According to r2SCAN+rVV10, the inner-site W_N defect in an isolated WSi<sub>2</sub>N<sub>4</sub> monolayer (remark: not checked against measurements) has a formation energy when neutral (from bcc W and N2 gas) of 8.83 eV. According to HSE06, interstitial Fe next to interstitial H in diamond cubic Si (space group Fd-3m) (charge +2, spin 3/2, about Cs symmetry, nucleus: Si with 4 Si at 2.34 to 2.36 Å, 4.54 Å from the atom with the most spin) has a Voronoi spin population of the atom of 0.010 electrons, an integrated s spin density inside the atomic PAW sphere of 0.001 electrons, a p-projected spin magnetization within the atom's PAW sphere of 0.004 electrons and an atomic d spin population ρ<sub>d</sub> (PAW sphere) of 0.001 electrons. According to transition-state theory on optB88-vdW//r2SCAN+rVV10, RuO4 adsorbed on a full inhibitor layer of pivalic acid (bound by tBuCOOH → C5H9O2* + ½ H2; 3.8 per nm²), less one molecule per cell, on bare Ru(0001) (1.57 nm² cell) (remark: not checked against measurements; the inhibitors move aside, over an unknown barrier; with estimated vibrations) has a k<sub>B</sub> T² d ln k<sub>des</sub>/dT for molecular desorption at 250 °C of 4.11 eV, a log10(k<sub>des</sub>/s⁻¹) for molecular desorption at 150 °C of -31.2, a log10(k<sub>des</sub>/s⁻¹) for molecular desorption at 250 °C of -21.9 and a log10(k<sub>des</sub>/s⁻¹) for molecular desorption at 350 °C of -15.5. According to r2SCAN, an O atom (bonded to 2 Ga and 1 Zn; 2.00 Å from the defect) at an O vacancy (charge +2; the missing O was bonded to 2 Ga and 1 Zn; nearest metals Ga at 1.6 Å, Zn at 1.9 Å, Zn at 2.5 Å, Ga at 2.8 Å and Zn at 3.1 Å) in non-crystalline InGaZnO<sub>4</sub> (remark: such values missed their lab check; a learned potential made the glass; includes a lasting rearrangement of the glass) has a ¹⁷O C_Q of 5.09 MHz and a quadrupolar asymmetry of 0.66. At the transition-state theory on r2SCAN+rVV10 level, the reaction [C5H7O2]* + Mo(cht)(CO)3 → [C5H7O2]Mo(cht)(CO)2* + CO (Mo(cht)(CO)3 = tricarbonyl(cycloheptatriene)molybdenum) at a full inhibitor layer of acetylacetone (enol) (bound by Hacac + OH* → C5H7O2* + H2O; 3.6 per nm²), less one molecule per cell, on amorphous Al2O3 with 7.2 OH per nm² (1.11 nm² cell, gas at 10 Pa) (remark: not checked against measurements; a lower path may exist; from a constrained structure, not a true saddle; one patch of a glass that a learned potential made; the slab has a lower form; the top may be a constrained point on the way into the layer; with estimated vibrations) shows a base-10 logarithm of the Arrhenius A factor for reaction from the adsorbed precursor state in s⁻¹ at 250 °C of 11.8 and a log10[k(250 °C)/s⁻¹] for the adsorbed precursor state reacting of -14.6. At the r2SCAN level, shear displacement of 1/3[2-1-10] across the (01-11) slip plane in molybdenum monocarbide (space group P-6m2, No. 187) (remark: not checked against measurements) shows an unstable stacking fault energy γ<sub>usf</sub> with relaxation only normal to the slip plane of 3008 mJ/m², a fractional slip displacement at the energy maximum, relaxed only along the plane normal of 0.5 and a theoretical shear strength from the maximum slope of the γ-surface slip path, with relaxation only perpendicular to the slip plane of 36.00 GPa. According to ωB97M-V//ωB97X-D3(BJ), the BaI + I⁺ dissociation channel of the isolated, rearranged BaI<sub>2</sub>⁺ ion (remark: not checked against measurements) has a dissociation energy (T = 0 K) of 6.32 eV. According to DD-PBE0 on HSE06 geometries, the O-O pair (O<sub>C</sub>–O<sub>C</sub>) in 4H-silicon carbide (4H polytype, charge +1, spin 1/2, on the hexagonal site of C and the hexagonal site of C, about C1 symmetry, nucleus: Si with 3 C at 1.87 to 1.88 Å, with the most spin) (remark: this charge is never the stable one) has a Voronoi spin population of the atom of 0.369 electrons. According to scalar-relativistic r2SCAN, an isolated system of one neutral carbon atom and one neutral copper atom (lowest electronic state found, positive when Cu carries the partial positive charge) has a dipole moment with the atoms 0.125 Å apart of -0.80 D, a dipole moment with the atoms 0.15 Å apart of -0.40 D, a dipole moment with the atoms 0.2 Å apart of -0.22 D, a dipole moment with the atoms 0.25 Å apart of -0.47 D, a dipole moment with the atoms 0.3 Å apart of -0.85 D and a dipole moment with the atoms 0.35 Å apart of -1.27 D. According to HISS + one-dimensional multiphonon theory with HSE06 coupling, Mn on Si's site in beta-Si3N4 (space group P63/m) (net spin 2 μB at charge +1 and 3 μB at charge 0) (remark: such values missed their lab check badly, and real capture can be far faster) has a σ<sub>p</sub> (direct multiphonon, 300 K, q = 0) of 5.7e-15 cm². According to harmonic transition-state theory on optB88-vdW//rev-vdW-DF2, the reaction CH3CH2CH2* → CH3CHCH2* + H* on Ni(111) (remark: the same calculation in rev-vdW-DF2 missed its lab check on barriers) has a log10(k<sub>f</sub>/s⁻¹) at 200 °C of 11.5, a log10(k<sub>f</sub>/s⁻¹) at 300 °C of 11.7, a log10(k<sub>f</sub>/s⁻¹) at 400 °C of 11.9 and a lg(k<sub>rev</sub>/s⁻¹) at 300 °C, site-normalised, unit coverages of 7.7. According to HSE06-D3(BJ)//r2SCAN+rVV10, the reaction Zr* + 4 F* + 3 C2H6(g) → Zr vacancy + ZrF(C2H5)3(g) + 3 HF(g) at a top Zr atom (originally bonded to 6 F) on (100) surface of β-ZrF<sub>4</sub> (A = 1.54 nm² per surface cell) (remark: r2SCAN+rVV10 missed its lab check on which materials etch) has an overall reaction energy, normalized per atom removed of 10.38 eV. At the transition-state theory on rev-vdW-DF2//r2SCAN+rVV10 level, 2,2,6,6-tetramethyl-3,5-heptanedione (enol) adsorbed on amorphous SiO<sub>2</sub> with a methylated surface, used as a model of SiOCH, having 2.8 Si-CH<sub>3</sub> and 1.4 OH per square nanometer (slab cell with a surface area of 1.45 nm²) (remark: not checked against measurements; one patch of a glass that a learned potential made; the slab may have a lower form) shows a k<sub>B</sub> T² d ln k<sub>des</sub>/dT for molecular desorption at 250 °C of 0.89 eV, a log10(k<sub>des</sub>/s⁻¹) for molecular desorption at 150 °C of 8.2, a log10(k<sub>des</sub>/s⁻¹) for molecular desorption at 250 °C of 10.3, a log10(k<sub>des</sub>/s⁻¹) for molecular desorption at 350 °C of 11.6 and a log10(k<sub>des</sub>/s⁻¹) for molecular desorption at 450 °C of 12.6. According to ωB97M-V//PBE0-D3(BJ), the gas-phase reaction SiH3(OMe) → SiH3 + OMe (remark: not checked against measurements) has a DH_298 (bond dissociation enthalpy) of 456.8 kJ/mol, a Gibbs free energy change of the reaction at 298 K and 1 bar of 411 kJ/mol, a Gibbs free energy change of the reaction at 500 K and 1 bar of 379 kJ/mol and a Gibbs free energy change of the reaction at 700 K and 1 bar of 347 kJ/mol. According to PBEsol, wurtzite Al<sub>0.83</sub>Sc<sub>0.17</sub>N doped with 16.7% Ga on the cation sites (σ = 0, monodomain, single SQS configuration, Al<sub>32</sub>Sc<sub>8</sub>Ga<sub>8</sub>N<sub>48</sub>) (remark: the same calculation in r2SCAN+rVV10 missed its lab check) has a piezoelectric coefficient d<sub>33</sub> of 10.2 pm/V, a piezoelectric coefficient d<sub>31</sub> of -4.1 pm/V, a piezoelectric coefficient d<sub>15</sub> of -3.3 pm/V and a d33,f piezo coefficient of a clamped thin film (c-axis direction) of 6.61 pm/V. At the r2SCAN+rVV10 + harmonic transition-state theory on rescaled r2SCAN geometries and vibrations level, interstitial C (C<sub>i</sub>) diffusion in dititanium nitride (space group P4<sub>2</sub>/mnm, No. 136) (in its stable configuration C displaces N and occupies its site, along [001], where diffusion is fastest, CH<sub>4</sub> and H<sub>2</sub> partial pressures of 1 bar each, dilute limit assumed, compound formation neglected) (remark: not checked against measurements; the lowest interstitial has a host atom off its site, which may take a high barrier to reach; in the undisturbed crystal it would dissolve less, bind to vacancies much more strongly and perhaps move faster; reaching this path from the most stable site may cost more; beyond the dilute limit, so only a formal value) shows a log10 permeability in atoms/(m·s) at 100 °C of 13.0, a log10 permeability in atoms/(m·s) at 400 °C of 19.4 and a log10 permeability in atoms/(m·s) at 800 °C of 22.6. According to rev-vdW-DF2 on r2SCAN+rVV10 geometries, W single atom on defective free-standing 1H-MoS<sub>2</sub> monolayer with a four-atom vacancy (1 Mo + 3 neighbouring S) cut from the upper side (remark: the same calculation in r2SCAN+rVV10 missed its lab check) has an E<sub>sheet</sub> + E<sub>free</sub> atom − E<sub>sheet</sub>+atom at the most stable site of 9.56 eV, an E<sub>TS</sub> − E<sub>free</sub> atom for penetration through the sheet of -9.10 eV, an energy at the global minimum site vs. adatom on the pristine sheet of -7.42 eV and a transition-state energy for passing through the sheet, relative to an adatom on the pristine sheet of -6.97 eV. At the ωB97M-V//ωB97X-D3(BJ) level, gaseous ZrCl2(OMe) (name: dichloro(methoxo)zirconium) shows a Zr(4d) character of the attached electron's orbital at the anion's equilibrium geometry of 58 %, a Zr(5s) character of the attached electron's orbital at the anion's equilibrium geometry of 38 % and an RMS radius of the excess-electron orbital in the relaxed anion of 2.0 Å. According to harmonic transition-state theory on r2SCAN+rVV10//rev-vdW-DF2, MoOCl<sub>3</sub>(a) → MoOCl<sub>2</sub>(a) + Cl(a) on the Si-terminated (112) face of the tetragonal polymorph of MoSi<sub>2</sub> (remark: the same calculation in rev-vdW-DF2 missed its lab check on barriers; it probably has a faster way to split) has a log10(k<sub>f</sub>/s⁻¹) at 200 °C of 12.3, a log10(k<sub>f</sub>/s⁻¹) at 300 °C of 12.3, a log10(k<sub>f</sub>/s⁻¹) at 400 °C of 12.3, a lg(k<sub>rev</sub>/s⁻¹) at 300 °C, site-normalised, unit coverages of 2.2 and a log₁₀ of the surface reaction probability per collision from the gas phase at 300 °C of 0.0. At the r2SCAN level, Zr on Zn's site in wurtzite ZnO (space group P63mc) (charge +2) (remark: such values missed their lab check, which had only other elements) shows a mean initial-state Zn 2p binding energy shift of 6 atoms at 3.3 Å from the defect centre, relative to the pristine crystal of 1.05 eV and a mean initial-state Zn 2p binding energy shift of 4 atoms at 3.4 Å from the defect centre, relative to the pristine crystal of 1.03 eV. According to scalar-relativistic Hartree-Fock, an isolated system of one neutral bromine atom and one neutral krypton atom (pair energy minus the sum of the isolated-atom energies, lowest state found) (remark: not checked against measurements) has an interaction energy at a separation of 2.2 Å of 3.175 eV, an interaction energy at a separation of 2.4 Å of 1.716 eV, an interaction energy at a separation of 2.6 Å of 0.933 eV, an interaction energy at a separation of 2.8 Å of 0.508 eV and an interaction energy at a separation of 3 Å of 0.274 eV. At the one-shot HSE06 on r2SCAN+rVV10 orbitals and geometries level, a nonpolar o-phase (Pbcn) HfO<sub>2</sub> (100) film with 6 layers of metal ions and vacuum on both sides (indices for (a, b, c) = (4.9, 5.7, 5.2) Å, 1 H<sub>2</sub>O(ads) per 30 Å² on each side) (remark: not checked against measurements; sensitive to the arrangement of H) shows a ΔIP vs. bare film (bulk VBM reference, mean of both surfaces) of -0.61 eV. At the HSE06 on r2SCAN+rVV10 geometries level, sphalerite-structure GaN:B (2.08 at.% of cations) (0 GPa, Ga<sub>47</sub>BN<sub>48</sub> quasirandom supercell, single configuration) (remark: not checked against measurements) shows a ΔE<sub>v</sub> relative to wurtzite (anion alignment) of 0.00 eV and a CBM offset from the wurtzite phase with alignment at the anions of -0.19 eV. According to rev-vdW-DF2//r2SCAN+rVV10, the reaction O(surface) + 2 HCl(g) → 2 Cl(surface) + H2O(g) on bare anatase TiO<sub>2</sub>(101) after chlorine-for-oxygen substitution (0.9 O nm⁻² replaced, Cl:O exchange ratio 2:1) (A = 1.16 nm² per surface cell) (remark: not checked against measurements) has a ΔE<sub>r</sub> averaged over coverage from 0 to this value of -0.85 eV. According to r2SCAN, Co on Zn's site at the coherent twin boundary on (111) in ZnTe (space group F-43m) (a rotation twin, charge 0) has a magnetic moment of the cobalt atom on the lattice site closest to the fault of 2.41 Bohr magnetons and a magnetic moment of the cobalt atom at a site remote from the fault plane of 2.40 Bohr magnetons. According to LAK on r2SCAN geometries, a Zn atom (bonded to 4 O; 2.78 Å from the defect) (the higher in coupling of 2 such) at interstitial H (charge +1; as a hydroxyl; nearest metals Zn at 2.5 Å, In at 2.5 Å, Zn at 2.8 Å, In at 2.8 Å and Zn at 2.8 Å) in amorphous indium gallium zinc oxide with an atomic ratio of In:Ga:Zn = 1:3:6 (remark: such values missed their lab check; a learned potential made the glass) has a ⁶⁷Zn quadrupole coupling constant (C_Q) of 39.3 MHz. At the r2SCAN+rVV10 level, polar orthorhombic (Pca21) ZrO<sub>2</sub> with Sc on 12.5% of the cation sites and compensating vacancies on 3.12% of the O sites (at zero stress, single quasirandom Zr<sub>28</sub>Sc<sub>4</sub>O<sub>62</sub> supercell without domain walls, tensor axes: 1 long axis, 3 along P (P = 0 in fluorite)) (remark: not checked against measurements; the polar phase is strongly distorted) shows an elastic stiffness constant C<sub>11</sub> of 299 GPa, an elastic stiffness constant C<sub>22</sub> of 390 GPa, an elastic stiffness constant C<sub>33</sub> of 398 GPa, an elastic stiffness constant C<sub>23</sub> of 134 GPa, an elastic stiffness constant C<sub>13</sub> of 97 GPa and an elastic stiffness constant C<sub>12</sub> of 140 GPa. At the r2SCAN+rVV10 level, Mo in an interstitial position in indium phosphide shows a minimum Mo–P interatomic distance in charge state +3 of 2.45 Å, a minimum Mo–P interatomic distance in charge state +2 of 2.49 Å and a minimum Mo–P interatomic distance in charge state +1 of 2.57 Å. At the r2SCAN+rVV10 level, a wurtzite GaN(0001) capacitor with Zr(0001) electrodes under short-circuit boundary conditions (8 cation planes thick, hcp Zr strained to fit the film, single domain) (remark: not checked against measurements; an electrode reconstructed; an interface reacted) shows an out-of-plane polarisation at the film centre normalised to the bulk value of 102 %. At the ωB97M-V//ωB97X-D3(BJ) level, gas-phase elimination of atomic fluorine from SiF<sub>2</sub>(NH<sub>2</sub>)⁺ yielding SiF(NH<sub>2</sub>)⁺ (remark: not checked against measurements) shows a dissociation energy (T = 0 K) of 6.28 eV. According to PBE0-D3(BJ)//ωB97X-D3(BJ), the gas-phase dissociation NEt2 → CH3CHNCH2CH3 + H (parent molecule: diethylaminyl radical) (remark: not checked against measurements) has a BDE at 0 K of 1.35 eV. According to CCSD(T)//ωB97X-D3(BJ), the gas-phase dissociative electron attachment e⁻ + PtMe → Pt + CH3⁻ (remark: not checked against measurements; a ground state's spin is unsure) has a thermodynamic energy threshold E<sub>thr</sub> at 0 K of 2.92 eV.